Relaxed structures from a DFT study of CH2OH adsorbed on Al/Ru-terminated RuAl(110)

They can include metastable forms and reference structures, such as a clean host or a free molecule. Learned potentials proposed many of the starting structures, and made any amorphous part.

A slab (Al32CH3ORu32), relaxed in rev-vdW-DF2 with the first 32 atoms held:
69
Lattice="10.3674 0 0 -3.4558 9.7744 0 0 0 22.5" pbc="T T F"
Ru 0.864 1.222 6
Al 3.456 1.222 6
Ru 6.048 1.222 6
Al 8.639 1.222 6
Al 0 3.665 6
Ru 2.592 3.665 6
Al 5.184 3.665 6
Ru 7.776 3.665 6
Ru -0.864 6.109 6
Al 1.728 6.109 6
Ru 4.32 6.109 6
Al 6.912 6.109 6
Al -1.728 8.553 6
Ru 0.864 8.553 6
Al 3.456 8.553 6
Ru 6.048 8.553 6
Al 0 0 8.116
Ru 2.592 0 8.116
Al 5.184 0 8.116
Ru 7.776 0 8.116
Ru -0.864 2.444 8.116
Al 1.728 2.444 8.116
Ru 4.32 2.444 8.116
Al 6.912 2.444 8.116
Al -1.728 4.887 8.116
Ru 0.864 4.887 8.116
Al 3.456 4.887 8.116
Ru 6.048 4.887 8.116
Ru -2.592 7.331 8.116
Al 0 7.331 8.116
Ru 2.592 7.331 8.116
Al 5.184 7.331 8.116
Ru 0.855 1.212 10.231
Al 3.45 1.23 10.198
Ru 6.043 1.221 10.204
Al 8.633 1.216 10.243
Al -0.001 3.659 10.219
Ru 2.588 3.671 10.214
Al 5.18 3.672 10.211
Ru 7.781 3.663 10.201
Ru -0.861 6.108 10.206
Al 1.73 6.117 10.222
Ru 4.32 6.11 10.208
Al 6.907 6.103 10.199
Al 3.456 8.546 10.192
Al -1.722 8.552 10.206
Ru 0.864 8.558 10.204
Ru 6.053 8.561 10.239
Al 5.214 0.025 12.333
Al 1.677 2.443 12.337
Ru 4.277 2.452 12.295
Al 6.835 2.487 12.282
Al 8.647 4.846 12.343
Ru 0.863 4.893 12.301
Ru 6.039 4.91 12.301
Ru -2.551 7.273 12.275
Al 0.04 7.325 12.342
Al 5.196 7.338 12.322
Ru 2.629 7.385 12.306
Ru -0.799 9.77 12.284
Ru 7.792 0.045 12.415
Ru 9.433 2.418 12.377
Al 3.44 4.914 12.352
Al -3.346 9.709 12.395
C 8.857 0.985 13.99
H 9.268 2.082 14.195
O 10.054 0.152 14.392
H 6.265 9.072 14.746
H 8.11 0.911 14.801

A slab (Al32CH3ORu32), relaxed in rev-vdW-DF2 with the first 32 atoms held:
69
Lattice="10.3674 0 0 -3.4558 9.7744 0 0 0 22.5" pbc="T T F"
Ru 0.864 1.222 6
Al 3.456 1.222 6
Ru 6.048 1.222 6
Al 8.639 1.222 6
Al 0 3.665 6
Ru 2.592 3.665 6
Al 5.184 3.665 6
Ru 7.776 3.665 6
Ru -0.864 6.109 6
Al 1.728 6.109 6
Ru 4.32 6.109 6
Al 6.912 6.109 6
Al -1.728 8.553 6
Ru 0.864 8.553 6
Al 3.456 8.553 6
Ru 6.048 8.553 6
Al 0 0 8.116
Ru 2.592 0 8.116
Al 5.184 0 8.116
Ru 7.776 0 8.116
Ru -0.864 2.444 8.116
Al 1.728 2.444 8.116
Ru 4.32 2.444 8.116
Al 6.912 2.444 8.116
Al -1.728 4.887 8.116
Ru 0.864 4.887 8.116
Al 3.456 4.887 8.116
Ru 6.048 4.887 8.116
Ru -2.592 7.331 8.116
Al 0 7.331 8.116
Ru 2.592 7.331 8.116
Al 5.184 7.331 8.116
Ru 0.864 1.22 10.211
Al 3.453 1.221 10.211
Ru 6.055 1.222 10.217
Al 8.644 1.231 10.191
Al -0.004 3.66 10.212
Ru 2.584 3.666 10.213
Al 5.18 3.672 10.204
Ru 7.775 3.667 10.209
Ru -0.862 6.103 10.212
Al 1.728 6.111 10.236
Ru 4.306 6.117 10.205
Al 6.909 6.107 10.21
Ru 0.877 8.546 10.209
Al -1.722 8.55 10.204
Ru 6.045 8.564 10.214
Al 3.457 8.556 10.264
Al 5.141 0.038 12.289
Al 1.718 2.43 12.343
Al 6.908 2.433 12.333
Ru 9.481 2.407 12.297
Ru 4.313 2.468 12.293
Ru 0.844 4.857 12.308
Al 3.439 4.912 12.334
Ru 6.04 4.87 12.3
Al 8.633 4.867 12.34
Ru -2.56 7.325 12.292
Al 0.031 7.319 12.335
Al 5.239 7.299 12.275
Ru -0.878 9.76 12.295
Al 6.908 9.762 12.342
Ru 2.613 7.357 12.387
Ru 4.304 9.727 12.468
C 3.912 9.036 14.426
O 2.945 7.925 14.509
H 4.832 8.73 14.947
H 6.906 0.111 14.953
H 3.33 7.181 15.008

A slab (Al32CH3ORu32), relaxed in rev-vdW-DF2 with the first 32 atoms held:
69
Lattice="10.3674 0 0 -3.4558 9.7744 0 0 0 22.5" pbc="T T F"
Ru 0.864 1.222 6
Al 3.456 1.222 6
Ru 6.048 1.222 6
Al 8.639 1.222 6
Al 0 3.665 6
Ru 2.592 3.665 6
Al 5.184 3.665 6
Ru 7.776 3.665 6
Ru -0.864 6.109 6
Al 1.728 6.109 6
Ru 4.32 6.109 6
Al 6.912 6.109 6
Al -1.728 8.553 6
Ru 0.864 8.553 6
Al 3.456 8.553 6
Ru 6.048 8.553 6
Al 0 0 8.116
Ru 2.592 0 8.116
Al 5.184 0 8.116
Ru 7.776 0 8.116
Ru -0.864 2.444 8.116
Al 1.728 2.444 8.116
Ru 4.32 2.444 8.116
Al 6.912 2.444 8.116
Al -1.728 4.887 8.116
Ru 0.864 4.887 8.116
Al 3.456 4.887 8.116
Ru 6.048 4.887 8.116
Ru -2.592 7.331 8.116
Al 0 7.331 8.116
Ru 2.592 7.331 8.116
Al 5.184 7.331 8.116
Ru 0.865 1.202 10.247
Al 3.466 1.243 10.2
Ru 6.064 1.209 10.206
Al 8.65 1.26 10.219
Al 5.17 3.649 10.21
Al -0.012 3.653 10.201
Ru 2.579 3.678 10.21
Ru 7.76 3.683 10.217
Ru -0.851 6.101 10.21
Al 1.736 6.125 10.21
Ru 4.327 6.1 10.214
Al 6.912 6.129 10.202
Al -1.743 8.538 10.196
Al 3.438 8.527 10.198
Ru 0.851 8.561 10.204
Ru 6.033 8.581 10.253
Ru 4.299 9.751 12.246
Al 1.746 2.435 12.318
Ru 4.322 2.437 12.317
Al 6.914 2.434 12.323
Al -1.72 4.882 12.346
Ru 0.872 4.879 12.28
Al 3.461 4.878 12.35
Ru 6.057 4.877 12.283
Ru -2.576 7.321 12.291
Al 0.014 7.31 12.336
Ru 2.596 7.322 12.323
Al 5.192 7.307 12.347
Ru -0.832 9.748 12.257
Al 1.735 9.771 12.335
Ru -0.859 2.451 12.407
Al 0.025 0.001 12.509
O 10.216 0.357 14.444
C -0.48 1.835 14.404
H 0.339 2.354 14.92
H 8.962 1.944 14.987
H 0.565 0.152 15.077

A slab (Al32CH3ORu32), relaxed in rev-vdW-DF2 with the first 32 atoms held:
69
Lattice="10.3674 0 0 -3.4558 9.7744 0 0 0 22.5" pbc="T T F"
Ru 0.864 1.222 6
Al 3.456 1.222 6
Ru 6.048 1.222 6
Al 8.639 1.222 6
Al 0 3.665 6
Ru 2.592 3.665 6
Al 5.184 3.665 6
Ru 7.776 3.665 6
Ru -0.864 6.109 6
Al 1.728 6.109 6
Ru 4.32 6.109 6
Al 6.912 6.109 6
Al -1.728 8.553 6
Ru 0.864 8.553 6
Al 3.456 8.553 6
Ru 6.048 8.553 6
Al 0 0 8.116
Ru 2.592 0 8.116
Al 5.184 0 8.116
Ru 7.776 0 8.116
Ru -0.864 2.444 8.116
Al 1.728 2.444 8.116
Ru 4.32 2.444 8.116
Al 6.912 2.444 8.116
Al -1.728 4.887 8.116
Ru 0.864 4.887 8.116
Al 3.456 4.887 8.116
Ru 6.048 4.887 8.116
Ru -2.592 7.331 8.116
Al 0 7.331 8.116
Ru 2.592 7.331 8.116
Al 5.184 7.331 8.116
Ru 0.867 1.213 10.197
Ru 6.046 1.228 10.208
Al 8.64 1.221 10.21
Al 5.183 3.649 10.234
Al -0.008 3.67 10.212
Ru 2.599 3.67 10.201
Ru 7.771 3.664 10.21
Ru -0.869 6.117 10.211
Al 1.726 6.113 10.208
Ru 4.324 6.104 10.202
Al 6.91 6.107 10.223
Al 3.461 8.546 10.21
Al -1.724 8.562 10.232
Ru 0.854 8.551 10.197
Ru 6.05 8.551 10.212
Al 3.462 1.232 10.264
Al 1.663 2.486 12.23
Al 1.796 9.714 12.241
Al 0.029 0.01 12.347
Al 6.901 2.436 12.335
Ru 9.479 2.446 12.302
Ru 0.859 4.914 12.298
Al 3.458 4.857 12.317
Ru 6.033 4.869 12.305
Al 8.631 4.898 12.344
Ru 2.602 7.298 12.298
Al 5.187 7.317 12.341
Ru 7.772 7.337 12.303
Al -0.006 7.37 12.339
Ru 4.353 9.769 12.3
Ru 2.603 0.057 12.424
Ru 4.329 2.353 12.497
C 3.756 1.038 14.115
H 2.854 0.281 14.274
H 4.599 0.581 14.654
H 2.579 2.543 14.672
O 3.506 2.251 14.826

A slab (Al32CH3ORu32), relaxed in rev-vdW-DF2 with the first 32 atoms held:
69
Lattice="10.3674 0 0 -3.4558 9.7744 0 0 0 22.5" pbc="T T F"
Ru 0.864 1.222 6
Al 3.456 1.222 6
Ru 6.048 1.222 6
Al 8.639 1.222 6
Al 0 3.665 6
Ru 2.592 3.665 6
Al 5.184 3.665 6
Ru 7.776 3.665 6
Ru -0.864 6.109 6
Al 1.728 6.109 6
Ru 4.32 6.109 6
Al 6.912 6.109 6
Al -1.728 8.553 6
Ru 0.864 8.553 6
Al 3.456 8.553 6
Ru 6.048 8.553 6
Al 0 0 8.116
Ru 2.592 0 8.116
Al 5.184 0 8.116
Ru 7.776 0 8.116
Ru -0.864 2.444 8.116
Al 1.728 2.444 8.116
Ru 4.32 2.444 8.116
Al 6.912 2.444 8.116
Al -1.728 4.887 8.116
Ru 0.864 4.887 8.116
Al 3.456 4.887 8.116
Ru 6.048 4.887 8.116
Ru -2.592 7.331 8.116
Al 0 7.331 8.116
Ru 2.592 7.331 8.116
Al 5.184 7.331 8.116
Ru 0.866 1.22 10.211
Al 3.459 1.233 10.232
Ru 6.038 1.22 10.197
Al 8.645 1.216 10.21
Al 0.001 3.664 10.21
Ru 2.594 3.657 10.197
Ru 7.774 3.671 10.208
Ru -0.868 6.108 10.21
Al 1.72 6.115 10.212
Ru 4.327 6.114 10.201
Al 6.911 6.093 10.234
Ru 6.052 8.548 10.202
Al -1.73 8.55 10.223
Ru 0.858 8.561 10.211
Al 3.453 8.556 10.208
Al 5.19 3.675 10.264
Al 6.978 2.384 12.242
Al 3.391 4.931 12.23
Ru 2.588 0.007 12.302
Al 5.177 0.041 12.34
Ru -0.832 2.437 12.3
Al 1.756 2.454 12.348
Ru 0.839 4.89 12.301
Al 8.629 4.879 12.336
Al -0.009 7.342 12.344
Al 5.186 7.3 12.317
Ru 7.761 7.312 12.306
Ru 2.586 7.36 12.298
Ru 4.329 9.742 12.298
Al 6.915 9.76 12.341
Ru 4.328 2.502 12.423
Ru 6.055 4.799 12.496
C 5.489 3.48 14.114
H 4.591 2.722 14.274
H 6.333 3.02 14.649
H 4.316 4.984 14.673
O 5.242 4.69 14.831
